DFT results

Calculations on the reaction Zr(acac)3* + F* → Zr vacancy + ZrF(acac)3(g) at a top Zr atom (originally bonded to 6 F) on β-ZrF4(-111) (1.80 nm² cell) with HSE06-D3(BJ)//r2SCAN+rVV10 (remark: not checked against measurements) yield a desorption energy of the etch product of 2.69 eV.